First-principles data

[PET-OMat-S (machine-learned potential)] Cu3Se2 [P-421m], (100) face, slab thickness = 12.5 Å: surface energy σ = 1.00 J/m²
[PET-MAD-S 1.6 (machine-learned potential)] TiHfN2 [P-6m2], (11-20) face, slab thickness = 7.5 Å: surface energy σ = 2.80 J/m²
[LDA] rock-salt InN [Fm-3m], (001) surface, 7.0 Å film (remark: doubtful: it includes the strain energy of another functional's geometry): surface energy σ = 1.08 J/m²
[PBE] InGaAlP3 [Cm], (010) surface, 7.9 Å film (remark: doubtful: it includes the strain energy of another functional's geometry): surface energy σ = 0.71 J/m²